- ReMo2NbS8 (space group Imm2), under biaxial strain of +0.75% in the (010) plane: PBE+D3(BJ) largest S–ligand distance in the first coordination shell 2.451 Å, strain along the (010) plane normal -0.257 %
- Ta4WZr2C7 (space group Cm): PET-MAD-S 1.6 (machine-learned potential) formation enthalpy -0.7 eV/atom
- cubic Rb3Bi (space group Fm-3m): RPBE average volume per atom 51 Å^3/atom
- SnZnO2 (space group P4mm): PBE+D3(BJ) theoretical E_gap 0.8 eV